Simulation summary

Task: estimate the PET-OMat-S (machine-learned potential) result for tantalum cobalt nickel silicide (TaCo$_{2}$NiSi$_{5}$) [P3m1].
Answer: second-order elastic constant C$_{44}$ 71.32 GPa, ν$_{H}$ 0.301, polycrystalline P-wave velocity 6.188 km s⁻¹, transverse elastic wave velocity in the polycrystal 3.303 km s⁻¹ and θ$_{D}$ from the mean sound velocity 459.2 K

Task: estimate the GW (G0W0 from r2SCAN) result for the (001) surface of thenardite-type Cd$_{2}$SiO$_{4}$ (8.9 Å film).
Answer: calculated energy band gap 3.50 eV